Computed values

Q: What does r2SCAN give for LaY2Co2B2O3 (space group I4/mmm, No. 139) (+1% isotropic strain within the (001) plane)?
A: The density of states N(E) averaged over approximately EF ± 0.2 eV is 0.290 states/eV per atom, the energy relative to the unstrained structure is 2.506 meV per atom and the mean in-plane stress (negative in compression) is 3.273 GPa.